r2SCAN+U run on Fe2TeO6 [P42/mnm] finished: O 2p electron count per atom (filled states) = 5.1, DOS-weighted average of E − E_VBM over occupied O 2p states = -2.87 eV
r2SCAN run on ordered Hf0.5Zr0.5Ag2 [P4/mmm] finished: Hf 5d electron count per atom (filled states) = 3.2, occupied Hf 5d band center relative to the Fermi level = -2.58 eV, Zr 4d electron count per atom (filled states) = 3.2, occupied Zr 4d band center relative to the Fermi level = -2.25 eV, Ag 4d electron count per atom (filled states) = 9.7, occupied Ag 4d band center relative to the Fermi level = -5.71 eV
r2SCAN+U run on MnCr2VO8 [Cmmm] finished: O 2p electron count per atom (filled states) = 4.9, occupied O 2p band center relative to the Fermi level = -3.96 eV
r2SCAN+rVV10 run on Tl2CuHgBr5 [Cmc21] finished: Tl 6s electron count per atom (filled states) = 2.0, DOS-weighted average of E − E_VBM over occupied Tl 6s states = -4.53 eV, Tl 6p electron count per atom (filled states) = 0.9, Cu 3d electron count per atom (filled states) = 9.8, DOS-weighted average of E − E_VBM over occupied Cu 3d states = -0.80 eV, Hg 5d electron count per atom (filled states) = 10
r2SCAN run on Zr2Zn [Cmcm] finished: Zr 4d electron count per atom (filled states) = 3.3, occupied Zr 4d band center relative to the Fermi level = -1.41 eV, Zn 3d electron count per atom (filled states) = 9.9, occupied Zn 3d band center relative to the Fermi level = -7.03 eV
r2SCAN run on Ba6PdPtAu2 [R3] finished: Au 5d electron count per atom (filled states) = 9.9, occupied Au 5d band center relative to the Fermi level = -4.73 eV
r2SCAN run on SrMgAu2Zn2 [P-3m1] finished: Au 5d electron count per atom (filled states) = 9.8, occupied Au 5d band center relative to the Fermi level = -4.91 eV, Zn 3d electron count per atom (filled states) = 10, occupied Zn 3d band center relative to the Fermi level = -7.54 eV
r2SCAN run on Y4Si2O7S3 [I41/amd] finished: Y 4d electron count per atom (filled states) = 1.4, DOS-weighted average of E − E_VBM over occupied Y 4d states = -3.92 eV, Si 3p electron count per atom (filled states) = 0.9, DOS-weighted average of E − E_VBM over occupied Si 3p states = -6.30 eV, O 2p electron count per atom (filled states) = 5.0, DOS-weighted average of E − E_VBM over occupied O 2p states = -4.68 eV
r2SCAN run on BaIrAsF [P4/nmm] finished: As 4p electron count per atom (filled states) = 3.7, occupied As 4p band center relative to the Fermi level = -4.72 eV, F 2p electron count per atom (filled states) = 5.6, occupied F 2p band center relative to the Fermi level = -6.56 eV
r2SCAN+rVV10 run on 1T-NbTe2 finished: Nb 4d electron count per atom (filled states) = 4.3, occupied Nb 4d band center relative to the Fermi level = -2.65 eV, Te 5s electron count per atom (filled states) = 1.8, occupied Te 5s band center relative to the Fermi level = -11.50 eV, Te 5p electron count per atom (filled states) = 4.2, occupied Te 5p band center relative to the Fermi level = -3.18 eV
r2SCAN+U run on K2UF6 [P-62m] finished: F 2p electron count per atom (filled states) = 5.6, DOS-weighted average of E − E_VBM over occupied F 2p states = -4.08 eV
r2SCAN run on CaPtAuGe2 [P4/nmm] finished: Ge 4p electron count per atom (filled states) = 3.1, occupied Ge 4p band center relative to the Fermi level = -3.61 eV
r2SCAN run on Ce2CoTiS5 [Cmc21] finished: Ce 5d electron count per atom (filled states) = 1.8, Ce 4f electron count per atom (filled states) = 1.2, DOS-weighted average of E − E_VBM over occupied Ce 4f states = -0.55 eV, Co 3d electron count per atom (filled states) = 7.6, DOS-weighted average of E − E_VBM over occupied Co 3d states = -2.47 eV, Ti 3d electron count per atom (filled states) = 2.8
r2SCAN run on La2TiRh3Ge4 [P-4m2] finished: La 5d electron count per atom (filled states) = 2.1, occupied La 5d band center relative to the Fermi level = -2.55 eV, La 4f electron count per atom (filled states) = 0.2, occupied La 4f band center relative to the Fermi level = -1.61 eV, Ti 3d electron count per atom (filled states) = 2.8, occupied Ti 3d band center relative to the Fermi level = -1.55 eV
r2SCAN run on orthorhombic BeSiN2 [Pna21] finished: Si 3p electron count per atom (filled states) = 1.1, DOS-weighted average of E − E_VBM over occupied Si 3p states = -4.16 eV, N 2p electron count per atom (filled states) = 4.4, DOS-weighted average of E − E_VBM over occupied N 2p states = -2.90 eV
r2SCAN run on Pd15Sn4Bi [P4/mmm] finished: Bi 6s electron count per atom (filled states) = 1.7, occupied Bi 6s band center relative to the Fermi level = -11.49 eV, Bi 6p electron count per atom (filled states) = 2.9, occupied Bi 6p band center relative to the Fermi level = -4.84 eV
r2SCAN+rVV10 run on NbF5 [Pmc21] finished: Nb 4d electron count per atom (filled states) = 2.2, DOS-weighted average of E − E_VBM over occupied Nb 4d states = -2.83 eV, F 2p electron count per atom (filled states) = 5.4, DOS-weighted average of E − E_VBM over occupied F 2p states = -1.38 eV
r2SCAN run on Ba3TiSn2O9 [P-3m1] finished: Sn 5p electron count per atom (filled states) = 0.9, DOS-weighted average of E − E_VBM over occupied Sn 5p states = -3.88 eV, O 2p electron count per atom (filled states) = 5.2, DOS-weighted average of E − E_VBM over occupied O 2p states = -1.79 eV
r2SCAN run on NdPS4 [I41/acd] finished: Nd 5d electron count per atom (filled states) = 1.7, P 3p electron count per atom (filled states) = 2.8, S 3p electron count per atom (filled states) = 4.6, DOS-weighted average of E − E_VBM over occupied S 3p states = -2.11 eV
r2SCAN run on AuIrSe4 [P2/m] finished: Au 5d electron count per atom (filled states) = 9.3, DOS-weighted average of E − E_VBM over occupied Au 5d states = -4.81 eV, Ir 5d electron count per atom (filled states) = 7.7, DOS-weighted average of E − E_VBM over occupied Ir 5d states = -3.03 eV, Se 4p electron count per atom (filled states) = 4.3, DOS-weighted average of E − E_VBM over occupied Se 4p states = -3.77 eV
r2SCAN+rVV10 run on C15H7N3S2 [P21/m] finished: C 2p electron count per atom (filled states) = 2.7, DOS-weighted average of E − E_VBM over occupied C 2p states = -5.27 eV, H 1s electron count per atom (filled states) = 0.7, DOS-weighted average of E − E_VBM over occupied H 1s states = -6.33 eV, N 2p electron count per atom (filled states) = 3.5, DOS-weighted average of E − E_VBM over occupied N 2p states = -3.79 eV
r2SCAN run on TiV8Mo3 [P3m1] finished: Ti 3d electron count per atom (filled states) = 2.8, occupied Ti 3d band center relative to the Fermi level = -1.30 eV, V 3d electron count per atom (filled states) = 4.0, occupied V 3d band center relative to the Fermi level = -1.60 eV, Mo 4d electron count per atom (filled states) = 5.3, occupied Mo 4d band center relative to the Fermi level = -2.05 eV
r2SCAN run on YPd2Sn [P63/mmc] finished: Y 4d electron count per atom (filled states) = 1.9, occupied Y 4d band center relative to the Fermi level = -2.53 eV, Pd 4d electron count per atom (filled states) = 9.3, occupied Pd 4d band center relative to the Fermi level = -3.29 eV, Sn 5s electron count per atom (filled states) = 1.4, occupied Sn 5s band center relative to the Fermi level = -7.90 eV
r2SCAN run on MnN [Pmmn] finished: Mn 3d electron count per atom (filled states) = 5.2, occupied Mn 3d band center relative to the Fermi level = -3.22 eV, N 2p electron count per atom (filled states) = 4.3, occupied N 2p band center relative to the Fermi level = -4.69 eV